DFT results

Within r²SCAN, GaB3As3Sb in Cm is found to have a mean distance from the B site to its 4 nearest neighbours of 2.176 Å.